Calculated properties

rhombohedral TiBaO3, arsenic atom occupying a titanium lattice site (As(Ti)) by DD-RSH-CAM (remark: this method missed its lab check) -> highest stable charge q 1 e, lowest thermodynamically stable charge state -1 e
zinc-blende AlAs [F-43m], C on As's site by r2SCAN with HSE06 band edges (remark: this method missed its lab check) -> highest stable charge q 0.00 e, lowest thermodynamically stable charge state -1 e
sinoite (Si2ON2), selenium atom occupying an oxygen lattice site (Se(O)) by r2SCAN with HSE06 band edges (remark: a further charge may be stable) -> highest stable charge q 1 e, lowest thermodynamically stable charge state 0.00 e
α-quartz SiO2 [P3_221], aluminum interstitial (Al(i)) by r2SCAN with HSE06 band edges (remark: a lower state may be missing; a further charge may be stable) -> highest stable charge q 3 e, lowest thermodynamically stable charge state -1 e
bixbyite In2O3, titanium interstitial (Ti(i)) by r2SCAN with HSE06 band edges (remark: a lower state may be missing; a further charge may be stable) -> highest stable charge q 4 e, lowest thermodynamically stable charge state 2 e
zinc-blende BP [F-43m], beryllium atom occupying a boron lattice site (Be(B)) by r2SCAN with HSE06 band edges (remark: this method missed its lab check) -> highest stable charge q 0.00 e, lowest thermodynamically stable charge state -1 e
hexagonal La2O3 [P-3m1], rhenium atom occupying a lanthanum lattice site (Re(La)) by DD-RSH-CAM (remark: a further charge may be stable) -> highest stable charge q 4 e, lowest thermodynamically stable charge state -4 e
argutite (GeO2), hydrogen interstitial (H(i)) by DD-RSH-CAM (remark: this method missed its lab check) -> highest stable charge q 1 e, lowest thermodynamically stable charge state 0.00 e
diamond (C), substitutional oxygen (O(C)) by hybrid DFT (HSE06) -> highest stable charge q 2 e
MgO [Fm-3m], Y on Mg's site by DD-RSH-CAM (remark: a lower state may be missing; a further charge may be stable; this method missed its lab check) -> highest stable charge q 1 e, lowest thermodynamically stable charge state 0.00 e
beta-MoSi2, iron interstitial (Fe(i)) by DD-RSH-CAM (remark: a lower state may be missing; a charge may not be stable; this method missed its lab check) -> highest stable charge q 0.00 e, lowest thermodynamically stable charge state -1 e
HfZrO4 [Cmmm], Au on Hf's site by hybrid DFT (HSE06) (remark: a further charge may be stable) -> highest stable charge q 1 e, lowest thermodynamically stable charge state -3 e
Ta3N5 [Cmcm], Si on Ta's site, on the 8f site with 6 N neighbours at a mean 2.09 Å by r2SCAN with HSE06 band edges (remark: a further charge may be stable; this method missed its lab check) -> highest stable charge q 3 e, lowest thermodynamically stable charge state -1 e
2H-WSe2, bromine atom occupying a selenium lattice site (Br(Se)) by DD-RSH-CAM (remark: a further charge may be stable; this method missed its lab check) -> highest stable charge q 1 e, lowest thermodynamically stable charge state 0.00 e
zinc-blende GaAs [F-43m], Pt on Ga's site by DD-RSH-CAM -> highest stable charge q 1 e, lowest thermodynamically stable charge state -2 e
β-SiC, aluminum atom occupying a silicon lattice site (Al(Si)) by DD-RSH-CAM (remark: this method missed its lab check) -> highest stable charge q 0.00 e, lowest thermodynamically stable charge state -1 e